tetragonal SrPbW2S8 [I-4] | GGA-PBEsol (remark: doubtful) | mh* (harmonic average over directions) 1.190 m_0
monoclinic Si8Ge3C3Sn2 [Pm] | DFT-LDA | calculated band gap 0.00 eV
hexagonal Ti6CuP2 [P-62m] | r2SCAN meta-GGA | c33 225.5 GPa | c44 104.6 GPa | ν_VRH 0.249 | longitudinal acoustic velocity (polycrystalline average) 7.409 km/s | vt (polycrystal) 4.285 km/s | θD from elastic constants 574.8 K
Na2BrI, sheet, on the lattice of Ag2BrI | HSEsol (remark: doubtful) | E_vac − E_CBM 2.34 eV